{"compound": "zinc orthosilicate-III", "space_group": "Pnma, no. 62", "system": "Si 2p3/2 core level", "method": "hybrid DFT (HSE06)", "VBM-referenced binding energy (BE) [eV]": 98.40}
{"compound": "C15 Co2Ti", "method": "DFT (r2SCAN)", "dω/dP of the highest-frequency phonon [cm-1/GPa]": 4.1, "γ_i of the highest-frequency mode": 1.99, "lowest mode gamma of vibrations at 50 cm-1 or higher": 0.0, "bulk modulus [GPa]": 180}
{"compound": "Pt2La2O5", "space_group": "P4_2/m, no. 84", "system": "at 600 K", "method": "DFT (r2SCAN)", "ω at 50% κ_ph accumulation [cm^-1]": 55, "ω at 90% κ_ph accumulation [cm^-1]": 138}
{"compound": "Zn2LaPN4", "space_group": "I-42m, no. 121", "system": "at 600 K", "method": "DFT (r2SCAN)", "cutoff frequency for 50% of the phonon heat transport in 100 nm grains [cm^-1]": 80, "cutoff frequency for 90% of the phonon heat transport in 100 nm grains [cm^-1]": 287}